Simulation summary

r2SCAN predicts that the (10-10) face of YTaN2 [P6_3/mmc] has a surface formation energy of 2.1 J/m^2.
r2SCAN predicts that O as a dilute alloying solute in WMo3C2 [Pc] has a solution energy of O on the C site of -1.06 eV, a solution energy of O on the C site at saturation of 2.11 eV and a change in supercell volume on replacing one carbon atom with oxygen of 0.4 Å³.
r2SCAN gives the (211) face of Zn4PS2Br [I-42m] a surface formation energy of 0.5 J/m^2.
r2SCAN+rVV10 predicts that the (100) surface of Na2Ge2Se5 [Cmcm] has a surface formation energy of 0.3 J/m^2.
r2SCAN predicts that the (10-10) face of GaN [P6cc] has a surface formation energy of 0.9 J/m^2.
HSE06 gives Ca2CdO3 [Immm] a calculated minimum direct band gap of 4.17 eV and a calculated band gap with SOC of 3.62 eV.
r2SCAN predicts that the (130) face of KSn2I4Br [Cmcm] has a surface formation energy of 0.1 J/m^2.
HSE06 predicts that SrO2 [I41/acd] has a calculated minimum direct band gap of 5.28 eV.
r2SCAN predicts that the (0001) surface of C14 FeBe2 [P63/mmc] (remark: on the Fe side of (0001), next to Be and Fe) has a dissociative chemisorption energy of N2 with fragments on neighbouring sites at the r²SCAN level of -1.31 eV.
HSE06 predicts that Ba2ThZrO6 [P2_1/c] has a calculated E_gap of 5.4 eV.
r2SCAN gives CeTh3O8 [Pm-3m] an E_form of -4.1 eV/atom.
r2SCAN gives RhAuAl2 [Cmme] a net spin moment of 0.0 Bohr magnetons per atom.
r2SCAN gives the (101) face of NaAlGeO4 [I-4] (remark: perhaps lowered by a distortion) a surface formation energy of 1.4 J/m^2.
r2SCAN+rVV10 gives Sr4PdSe3 [R-3m] (elements: metals) (remark: another defect is cheaper) a lowest E_f (antisite pair) of 6.26 eV.
r2SCAN+rVV10 predicts that PbSn3(SO4)4F8 [P1] has a DOS effective mass of electrons m_de of 0.96 mₑ, a hole DOS mass of 6.39 mₑ, a minimum CB to CB+1 separation ΔE_min around the CBM of 1.58 eV, a lightest principal electron mass of 0.91 mₑ, a largest principal value of the conduction-band effective mass tensor of 1.20 mₑ and an abs(E_c↑ − E_c↓) of 0.00 eV.
r2SCAN+rVV10 predicts that CaAu(BF4)F6 [R-3] has a net spin moment of 0.0 Bohr magnetons per atom.